First-principles data

| Crystal | System | Method | Remark | Result |
|---|---|---|---|---|
| decomposition of the OH adsorbate to H and O adatoms on ruthenium (10-15) | - | r2SCAN+rVV10//rev-vdW-DF2 | not checked against measurements | reaction energy for separately adsorbed reactants and products -0.43 eV |
| methylated amorphous SiO2 with 2.8 × 10¹⁴ Si-CH3/cm² and 1.4 × 10¹⁴ OH/cm² (SiOCH model) | reaction O-H* + SiMe3(NEt2) → O-SiMe3* + HNEt2 (SiMe3(NEt2) = (diethylamino)trimethylsilane), A = 1.45 nm² per cell | r2SCAN+rVV10 | not checked against measurements; one patch of a glass that a learned potential made; the slab may have a lower form | adsorbed-product state energy with respect to the isolated reactants -1.47 eV; reaction energy between isolated reactants and isolated products -1.04 eV; product desorption energy 0.43 eV |
| the reaction C2H2* → CHC* + H* on Ir(111) | - | r2SCAN+rVV10//rev-vdW-DF2 | not checked against measurements | reaction energy for separately adsorbed reactants and products 0.46 eV |
| dissociation of adsorbed H2 into 2 adsorbed H atoms on Mo(110) at a Br precoverage of 3.6 nm⁻² | in-plane cell area 1.12 nm² | RPBE//rev-vdW-DF2 | not checked against measurements | reaction energy for separately adsorbed reactants and products -0.93 eV |
| Cl/Si0.5Ge0.5(100)-(2×1) (two Cl per dimer, one on each atom) | reaction AsH3 → AsH2* + H*, A = 1.22 nm² per cell | ωB97M-V//r2SCAN+rVV10 | not checked against measurements; one random arrangement of the alloy | adsorbed-product state energy with respect to the isolated reactants 0.14 eV |
| Al(N(CH3)2)Br2* → AlBr2* + N(CH3)2* on the Al-terminated γ-TiAl(110) surface | - | rev-vdW-DF2 | this method puts whole depositions too far uphill | reaction energy for separately adsorbed reactants and products 0.31 eV |
| the reaction Mo(NH)F2* + H* → Mo(NH)F* + HF* on Mo/N-terminated β-Mo2N(001) | - | rev-vdW-DF2 | this method puts whole depositions too far uphill | reaction energy for separately adsorbed reactants and products 1.36 eV |
| Cu(100) with 3.9 Cl per nm² on its terrace | etch step *CuCl + *Cl → CuCl2(g) (the Cu is an adatom, and takes Cl from the terrace), 1.01 nm² cell | RPBE//r2SCAN+rVV10 | not checked against measurements | surface reaction energy before product desorption -0.28 eV |
| surface step AlI* + H* → Al* + HI* on the Al/Rh-terminated RhAl(110) surface | - | RPBE//rev-vdW-DF2 | this method puts whole depositions too far uphill | reaction energy for separately adsorbed reactants and products 2.15 eV |
| amorphous TiO2 with 4.1×10¹⁴ OH/cm² | reaction [C4H9S]* + HfCl4 → Cl* + [C4H9S]HfCl3 at a full inhibitor layer of butanethiol (bound by BuSH + OH* → C4H9S* + H2O; 2.7 per nm²), A = 1.46 nm² per cell | rev-vdW-DF2//r2SCAN+rVV10 | not checked against measurements; in the adsorbed product the ligand only bridges to the surface; one patch of a glass that a learned potential made | adsorbed-product state energy with respect to the isolated reactants -1.17 eV |
| the reaction CH3CH2C* → CH3CHC* + H* on Al/Sc-terminated Al3Sc(111) | - | rev-vdW-DF2 | not checked against measurements | reaction energy for separately adsorbed reactants and products -0.29 eV |
| clean W(110) surface | reaction Hf(OtBu)4 → C16H35HfO4* + H* (by C-H scission; Hf(OtBu)4 = tetrakis(tert-butoxo)hafnium) at a full inhibitor layer of ethanol (bound by EtOH → C2H5O* + ½ H2; 6.7 per nm²), A = 1.48 nm² per cell | r2SCAN+rVV10 | not checked against measurements; a product has no bond to the surface, and might desorb | adsorbed-product state energy with respect to the isolated reactants 1.00 eV |
| hydroxylated monoclinic ZrO2(-111), with 4.5 bridging OH per nm² | reaction O-H* + Hf(NMe2)4 → O-Hf(NMe2)3* + HNMe2 (Hf(NMe2)4 = tetrakis(dimethylamido)hafnium), 1.33 nm² cell | HSE06-D3(BJ)//r2SCAN+rVV10 | not checked against measurements | reaction energy between isolated reactants and isolated products -3.54 eV |
| HCl* dissociation to Cl* and H* on the Al/Ni-terminated NiAl(110) surface | - | optB88-vdW//rev-vdW-DF2 | not checked against measurements | reaction energy for separately adsorbed reactants and products -1.07 eV |
| reaction Ti(NH3)Cp2* → TiCp2* + NH3* on N/Ti-terminated TiN(100) | - | r2SCAN+rVV10//rev-vdW-DF2 | this method puts whole depositions too far uphill | reaction energy for separately adsorbed reactants and products -0.08 eV |
| amorphous WO3 with 4.1 OH per nm² (a model of tungsten's native oxide) | reaction O-H* + HfCl4 → O-HfCl3* + HCl at a full inhibitor layer of bis(dimethylamino)dimethylsilane (bound by SiMe2(NMe2)2 + 2 H* → SiC4H13N* + C2H7N; 2.0 per nm²), less one molecule per cell,, 1.46 nm² cell | HSE06-D3(BJ)//r2SCAN+rVV10 | not checked against measurements; one patch of a glass that a learned potential made | adsorbed-product state energy with respect to the isolated reactants -2.34 eV; reaction energy between isolated reactants and isolated products -1.87 eV |
| clean (001) surface of C54-type TiSi2 | reaction C4H10O3P* → C4H9* + HO3P* at a full inhibitor layer of butylphosphonic acid (bound by BuPO3H2 → PC4H10O3* + H*; 3.8 per nm²), A = 1.57 nm² per cell | r2SCAN+rVV10 | this method missed its lab check on layers' densities and losses; the products may lie far above their lowest places; the slab has a lower form | reaction energy to the adsorbed products 2.32 eV |
| otherwise H-terminated Ge(001)-(2×1) | reaction GaCl3(g) → GaCl2* + Cl* (dissociative adsorption) at the two atoms of one dimer (bare Ge and bare Ge), A = 2.56 nm² per surface cell | RPBE//r2SCAN+rVV10 | not checked against measurements | energy of the product at the best site found, relative to the separated reactants -1.21 eV |
| hydroxylated HfO2 (monoclinic) (001), 7.6 bridging OH/nm^2 | reaction O-H* + O-Hf(NMe2)3* → (O)2Hf(NMe2)2* + HNMe2 (later ligand exchange; following O-H* + Hf(NMe2)4 → O-Hf(NMe2)3* + HNMe2; the grafted Hf is bonded to two O and one OH of the surface), A = 1.06 nm² per surface cell | ωB97M-V//r2SCAN+rVV10 | not checked against measurements | E_rxn to fully separated products 0.71 eV; ΔE_rxn (adsorbed products, before desorption) -0.70 eV; E_des of the gaseous product 1.41 eV |
| decomposition of surface-bound HCOOH to surface-bound HCOO and H on Rh(111) with 4.0 coadsorbed C atoms per nm² | in-plane cell area 1.01 nm² | rev-vdW-DF2 | not checked against measurements | reaction energy for separately adsorbed reactants and products -0.21 eV |
| RuCl2(CO)3(a) → RuCl(CO)3(a) + Cl(a) on the Al-terminated (100) face of RuAl | - | RPBE//rev-vdW-DF2 | this method puts whole depositions too far uphill | reaction energy for separately adsorbed reactants and products -0.54 eV |
| otherwise H-covered GaN(0001) | reaction CH3* + H* → CH4(g) (recombinative desorption) at two neighbouring top atoms (Ga-CH3 and Ga-H), H on three top atoms in four, 1.05 nm² cell | rev-vdW-DF2//r2SCAN+rVV10 | not checked against measurements | E_rxn to fully separated products 1.94 eV; ΔE_rxn (adsorbed products, before desorption) 1.73 eV; E_des of the gaseous product 0.21 eV |
| CH3N(a) → CH3(a) + N(a) on the Si-terminated (110) face of Mo5Si3 | - | RPBE//rev-vdW-DF2 | not checked against measurements | reaction energy for separately adsorbed reactants and products 0.19 eV |
| reaction Al(Cp)* → Al* + (Cp)* on Al-terminated θ-CuAl2(001) precovered with 10.9 Al per nm² | in-plane cell area 1.46 nm² | RPBE//rev-vdW-DF2 | this method puts whole depositions too far uphill; the surface itself rearranges; an adsorbed state may be short-lived | reaction energy for separately adsorbed reactants and products 0.04 eV |
| amorphous SiO2 with one OH group to six Si (modelled as Si36O75H6) | reaction Si-O + H2O → Si-OH + H-O of one molecule with one Si-O bond, at one 1.64 Å bond picked for a low transition state, with the attacked Si bonded to 4 O, and the leaving O to 2 Si at an angle of 120° to the bond | rev-vdW-DF2 on r2SCAN+rVV10 geometries | the same calculation in r2SCAN+rVV10 missed its lab check on reaction energies; the glass is a bond-switching model | reaction energy ΔE referenced to the isolated molecule and the bare glass, negative if favorable -0.37 eV |
| Al(N(CH3)2)I* → AlI* + N(CH3)2* on the Al-terminated Al3Ti(110) surface | - | rev-vdW-DF2 | this method puts whole depositions too far uphill | reaction energy for separately adsorbed reactants and products 0.47 eV |
| Zr2Al2O7 glass | reaction Al-O + NH3 → Al-NH2 + H-O of one molecule with one Al-O bond, one scissile bond of 1.79 Å chosen for a low-energy product, 4 O around the attacked Al, 2 Al and 1 Zr around the leaving O at 112° and 135° to the scissile bond | PBE0-D3(BJ) on r2SCAN+rVV10 geometries | the same calculation in r2SCAN+rVV10 missed its lab check on reaction energies; a learned potential made the glass; other bonds change too; the search is unsure in glasses with a metal; the attacked bond doesn't fully break | reaction energy ΔE referenced to the isolated molecule and the bare glass, negative if favorable -0.14 eV |
| a-Si3N4 with 4.3 NH2/nm² and 4.3 NH/nm² | reaction N-H* + CoCp(CO)2 → N-Co(CO)2* + CpH (CoCp(CO)2 = dicarbonyl(cyclopentadienyl)cobalt), A = 1.16 nm² per cell | r2SCAN+rVV10 | not checked against measurements; its edge-sharing tetrahedra may be unusually reactive; one patch of a glass that a learned potential made; the slab has a lower form | adsorbed-product state energy with respect to the isolated reactants 0.51 eV; reaction energy between isolated reactants and isolated products 0.98 eV; product desorption energy 0.47 eV |